At the GGA-PBEsol level, In1 Rh3 [Pm$\bar{3}$m] (same cell size and shape as Pt$_{3}$In) shows an average DOS within approximately ±0.2 eV of the Fermi level of 1.291 states/eV per atom, a Fermi-surface average of v$_{F}$ of 2.697 10⁵ m/s, an orientationally averaged unscreened plasma frequency of 4.632 eV and a ρ$_{0λ}$ averaged over transport directions of 8.321 10⁻¹⁶ Ω m².
At the r2SCAN+D3(BJ)-ATM level, Cu5 Ga1 [Cmmm] shows an average DOS within approximately ±0.2 eV of the Fermi level of 0.303 states/eV per atom.
According to r²SCAN, Al1 Cu1 Ti2 [Pmmm] has an average DOS within approximately ±0.2 eV of the Fermi level of 0.862 states/eV per atom, a Fermi-surface average of v$_{F}$ of 3.324 10⁵ m/s, an orientationally averaged unscreened plasma frequency of 4.720 eV and a ρ$_{0λ}$ averaged over transport directions of 9.213 10⁻¹⁶ Ω m².
According to OFR2, Lu2 O2 Sb1 [I4/mmm] has an average DOS within approximately ±0.2 eV of the Fermi level of 0.123 states/eV per atom.
At the GGA-PBEsol level, Pt1 Ta1 [P4/nmm] shows an average DOS within approximately ±0.2 eV of the Fermi level of 0.466 states/eV per atom, a Fermi-surface average of v$_{F}$ of 5.558 10⁵ m/s, a Hill shear modulus of 89.18 GPa, a VRH-averaged elastic modulus E of 239.5 GPa, an orientationally averaged unscreened plasma frequency of 5.148 eV and an unscreened plasma energy in the basal plane of 5.604 eV.
At the HSE level, Sc2ZnAg [Fm-3m] shows an average DOS within approximately ±0.2 eV of the Fermi level of 0.583 states/eV per atom and a Fermi-surface average of v$_{F}$ of 6.054 10⁵ m/s.
According to HSE, Ge2 Sn1 [P$\bar{3}$m1] (biaxial ε$_{∥}$ = +0.5%, (0001) plane) has an average DOS within approximately ±0.2 eV of the Fermi level of 0.034 states/eV per atom, an E$_{strain}$ of 0.568 meV/atom and a direction-averaged in-plane stress σ$_{ip}$ (positive for tension) of 0.659 GPa.
According to TM, Ag1 Ba1 Ga3 [I$\bar{4}$m2] (same cell size and shape as BaMgGa$_{3}$) has an average DOS within approximately ±0.2 eV of the Fermi level of 0.428 states/eV per atom.